Simulation summary

free pair of neutral potassium and tungsten atoms, lowest state found, referenced to the free atoms / scalar-relativistic LDA (remark: not checked against measurements; lacks spin-orbit coupling, which matters here) / interatomic potential energy U(r) at r = 2.8 Å -1.525 eV
free pair of neutral silver and lead atoms, lowest state found, referenced to the free atoms / scalar-relativistic PBE0 (remark: not checked against measurements) / interatomic potential energy U(r) at r = 0.4 Å 8489.3 eV / interatomic potential energy U(r) at r = 0.45 Å 5935.5 eV / interatomic potential energy U(r) at r = 0.5 Å 4292.7 eV / interatomic potential energy U(r) at r = 0.6 Å 2409.3 eV / interatomic potential energy U(r) at r = 0.7 Å 1396.8 eV / interatomic potential energy U(r) at r = 0.8 Å 830.8 eV